Computed values

When the C-Sr pair (C_O–Sr_Hf) in baddeleyite-type hafnia (charge -2, on the O site with 3 Hf at 2.04 to 2.14 Å, atom: Hf with 6 O at 1.97 to 2.49 Å and 1 C at 2.11 Å, 2.1 Å from the defect) is calculated with DFT-r2SCAN, the ground-state Bader charge of Hf is 2.44 e and the Bader charge difference Δq of Hf (defective minus pristine crystal) is -0.21 e.